Within r2SCAN meta-GGA, a Ga atom (bonded to 4 O at 1.83 to 1.98 Å) in a-Ga-Zn-O (cation ratio Ga:Zn = 5:1) (pristine structure from quench run 8) (remark: such values missed their lab check; a learned potential made the glass) is found to have a ⁷¹Ga NMR quadrupolar coupling parameter C_Q of -26.0 MHz and an EFG asymmetry parameter η of 0.72.